| crystal | case | method | remark | E_sub with μ_Cu and μ_W set to the bulk elements [eV] |
|---|---|---|---|---|
| Cu on W's site in amorphous W2N | mean over sites | r2SCAN | not checked against measurements; a learned potential made the glass | 0.37 |